First-principles data

[r2SCAN+rVV10 shifted to the HSE06 gap] CsKBe2Cl6 [C2/c]: direct-transition absorption onset at α = 1 × 10⁴ cm⁻¹ = 7.22 eV, calculated onset–gap separation (E_onset − E_gap) = 0.49 eV, direct-transition absorption onset at α = 10 × 10⁴ cm⁻¹ = 7.75 eV, absorption coefficient at 589 nm from direct transitions = 0.00 per μm, ideal solar cell efficiency η (thickness L = 0.5 μm, direct absorption) = 0.0 %
[r2SCAN shifted to the HSE06 gap] CsKSeO3 [P-3m1]: direct-transition absorption onset at α = 1 × 10⁴ cm⁻¹ = 5.77 eV, calculated onset–gap separation (E_onset − E_gap) = 0.18 eV, direct-transition absorption onset at α = 10 × 10⁴ cm⁻¹ = 5.81 eV, absorption coefficient at 589 nm from direct transitions = 0.00 per μm, ideal solar cell efficiency η (thickness L = 0.5 μm, direct absorption) = 0.0 %
[r2SCAN+U+rVV10 shifted to the HSE06 gap] Rb3NaFe2Cl8 [C2/m]: direct-transition absorption onset at α = 1 × 10⁴ cm⁻¹ = 3.95 eV, calculated onset–gap separation (E_onset − E_gap) = 0.24 eV, direct-transition absorption onset at α = 10 × 10⁴ cm⁻¹ = 5.72 eV, absorption coefficient at 589 nm from direct transitions = 0.00 per μm, ideal solar cell efficiency η (thickness L = 0.5 μm, direct absorption) = 0.1 %
[r2SCAN+rVV10 shifted to the HSE06 gap] Na3Li2Br3Cl2 [I4/mmm]: direct-transition absorption onset at α = 1 × 10⁴ cm⁻¹ = 5.56 eV, calculated onset–gap separation (E_onset − E_gap) = 0.02 eV, direct-transition absorption onset at α = 10 × 10⁴ cm⁻¹ = 6.43 eV, absorption coefficient at 589 nm from direct transitions = 0.00 per μm, ideal solar cell efficiency η (thickness L = 0.5 μm, direct absorption) = 0.0 %
[r2SCAN+U shifted to the HSE06 gap] NiSc2SnO6 [R3]: direct-transition absorption onset at α = 1 × 10⁴ cm⁻¹ = 5.19 eV, calculated onset–gap separation (E_onset − E_gap) = 0.36 eV, direct-transition absorption onset at α = 10 × 10⁴ cm⁻¹ = 5.60 eV, absorption coefficient at 589 nm from direct transitions = 0.00 per μm, ideal solar cell efficiency η (thickness L = 0.5 μm, direct absorption) = 0.0 %
[r2SCAN+rVV10 shifted to the HSE06 gap] Cs2SnBr2F4 [I4/mmm]: direct-transition absorption onset at α = 1 × 10⁴ cm⁻¹ = 5.25 eV, calculated onset–gap separation (E_onset − E_gap) = 0.40 eV, direct-transition absorption onset at α = 10 × 10⁴ cm⁻¹ = 5.75 eV, absorption coefficient at 589 nm from direct transitions = 0.00 per μm, ideal solar cell efficiency η (thickness L = 0.5 μm, direct absorption) = 0.0 %
[r2SCAN shifted to the HSE06 gap] NaZnAsO4·2H2O [P-1]: direct-transition absorption onset at α = 1 × 10⁴ cm⁻¹ = 5.43 eV, calculated onset–gap separation (E_onset − E_gap) = 0.15 eV, direct-transition absorption onset at α = 10 × 10⁴ cm⁻¹ = 5.94 eV, absorption coefficient at 589 nm from direct transitions = 0.00 per μm, ideal solar cell efficiency η (thickness L = 0.5 μm, direct absorption) = 0.0 %
[r2SCAN shifted to the HSE06 gap] LiNb13O33 [C2/m]: direct-transition absorption onset at α = 1 × 10⁴ cm⁻¹ = 4.26 eV, calculated onset–gap separation (E_onset − E_gap) = 1.07 eV, direct-transition absorption onset at α = 10 × 10⁴ cm⁻¹ = 4.50 eV, absorption coefficient at 589 nm from direct transitions = 0.00 per μm, ideal solar cell efficiency η (thickness L = 0.5 μm, direct absorption) = 0.0 %